First-principles data

According to phonons alone in r2SCAN, at 300 K, Mo3W13 (space group Amm2) has a r2SCAN electron mean free path at 300 K of 16.5 nm.
According to phonons alone in r2SCAN, at 300 K, ZnPtSc (space group Cmcm) has a r2SCAN electron mean free path at 300 K of 9.8 nm.
At the phonons alone in r2SCAN, at 300 K level, Hf3O (space group R-3c) shows a r2SCAN electron mean free path at 300 K of 8.0 nm.
At the phonons alone in r2SCAN, at 300 K level, TlHf2C (space group R-3m) shows a r2SCAN electron mean free path at 300 K of 16.3 nm.
According to phonons alone in r2SCAN, at 300 K, Rh9La3SiB5 (space group P-62m) has a r2SCAN electron mean free path at 300 K of 5.4 nm.
According to phonons alone in r2SCAN, at 300 K, ZnBe4Ni (space group F-43m) has a r2SCAN electron mean free path at 300 K of 18.7 nm.
According to phonons alone in r2SCAN, at 300 K, V2H (space group C222) has a r2SCAN electron mean free path at 300 K of 5.3 nm.
According to phonons alone in r2SCAN, at 300 K, SrCo2Al9 (space group P6/mmm) has a r2SCAN electron mean free path at 300 K of 28.0 nm.
At the phonons alone in r2SCAN, at 300 K level, Ta2MgB6 (space group R-3m) shows a r2SCAN electron mean free path at 300 K of 30.2 nm.
At the phonons alone in r2SCAN, at 300 K level, Al6Ga2Sc3Ge (space group C2/m) shows a r2SCAN electron mean free path at 300 K of 10.5 nm.
At the phonons alone in r2SCAN, at 300 K level, Al6Zn8Cu3Lu2 (space group R-3m) shows a r2SCAN electron mean free path at 300 K of 17.3 nm.
At the phonons alone in r2SCAN, at 300 K level, HfTe (space group P4/nmm) shows a r2SCAN electron mean free path at 300 K of 4.3 nm.
At the phonons alone in r2SCAN, at 300 K level, BeTi3B5 (space group P-62m) shows a r2SCAN electron mean free path at 300 K of 19.2 nm.
At the phonons alone in r2SCAN, at 300 K level, SnIn7O12 (space group R-3) shows a r2SCAN electron mean free path at 300 K of 48.7 nm.
According to phonons alone in r2SCAN, at 300 K, Al3Mg (space group Pm-3m) has a r2SCAN electron mean free path at 300 K of 19.3 nm.
According to phonons alone in r2SCAN, at 300 K, AlMgB4 (space group P6/mmm) has a r2SCAN electron mean free path at 300 K of 45.4 nm.
At the phonons alone in r2SCAN, at 300 K level, Be4CuNi3 (space group Im-3m) shows a r2SCAN electron mean free path at 300 K of 12.7 nm.
At the phonons alone in r2SCAN, at 300 K level, LiSmBi2 (space group P4/nmm) shows a r2SCAN electron mean free path at 300 K of 10.1 nm.
According to phonons alone in r2SCAN, at 300 K, Sc6BiSe5 (space group C2/m) has a r2SCAN electron mean free path at 300 K of 2.5 nm.
According to phonons alone in r2SCAN, at 300 K, AgHfMgB3 (space group R-3m) has a r2SCAN electron mean free path at 300 K of 25.1 nm.
At the phonons alone in r2SCAN, at 300 K level, TiVC2 (space group Pmmn) shows a r2SCAN electron mean free path at 300 K of 3.0 nm.
According to phonons alone in r2SCAN, at 300 K, IrRuLa2B2 (space group P21) has a r2SCAN electron mean free path at 300 K of 2.6 nm.
According to phonons alone in r2SCAN, at 300 K, AlZnCu2 (space group P4/mmm) has a r2SCAN electron mean free path at 300 K of 21.0 nm.
According to phonons alone in r2SCAN, at 300 K, Li2PdAs (space group F-43m) has a r2SCAN electron mean free path at 300 K of 4.3 nm.
According to phonons alone in r2SCAN, at 300 K, HfY5N6 (space group C2/m) has a r2SCAN electron mean free path at 300 K of 14.7 nm.
At the phonons alone in r2SCAN, at 300 K level, VB2 (space group I41/amd) shows a r2SCAN electron mean free path at 300 K of 6.0 nm.
At the phonons alone in r2SCAN, at 300 K level, CsPt9AgGeAs2 (space group Amm2) shows a r2SCAN electron mean free path at 300 K of 7.4 nm.
According to phonons alone in r2SCAN, at 300 K, Os2TmSi2 (space group I4/mmm) has a r2SCAN electron mean free path at 300 K of 6.6 nm.
According to phonons alone in r2SCAN, at 300 K, AlZn3 (space group P4/mmm) has a r2SCAN electron mean free path at 300 K of 14.4 nm.
At the phonons alone in r2SCAN, at 300 K level, ScZr2N3 (space group Pnnm) shows a r2SCAN electron mean free path at 300 K of 11.0 nm.
According to phonons alone in r2SCAN, at 300 K, V2Mo (space group P-3m1) has a r2SCAN electron mean free path at 300 K of 4.3 nm.
According to phonons alone in r2SCAN, at 300 K, Hf2B2C (space group P63/mmc) has a r2SCAN electron mean free path at 300 K of 30.2 nm.